Computed values

Holes in K3YV2O8 [P-3m1] was studied in r2SCAN + spin-orbit coupling, where its Seebeck coefficient (1e+18 cm⁻³ doping, 300 K) equals 769 μV/K, its Seebeck coefficient (1e+19 cm⁻³ doping, 300 K) equals 570 μV/K, its Seebeck coefficient (1e+20 cm⁻³ doping, 300 K) equals 372 μV/K and its Seebeck coefficient (1e+21 cm⁻³ doping, 300 K) equals 176 μV/K.

Within r2SCAN + spin-orbit coupling, CaAuAs [P63/mmc] (remark: The undoped crystal's own electrons and holes change the coefficient by 10 μV/K or more up to 10²⁰ per cm³ at 300 K, up to 10²⁰ at 600 K and up to 10²⁰ at 900 K, and the second set's often at heavier doping and lower temperature too. Those values hang on the overlap, and on giving electrons and holes the same relaxation time. r2SCAN can close a real gap) is found to have an electrical conductivity per relaxation time σ/τ of the undoped material at 300 K of 25 ×10¹⁸ per Ω m s, an electrical conductivity per relaxation time σ/τ of the undoped material at 600 K of 28 ×10¹⁸ per Ω m s and an electrical conductivity per relaxation time σ/τ of the undoped material at 900 K of 32 ×10¹⁸ per Ω m s.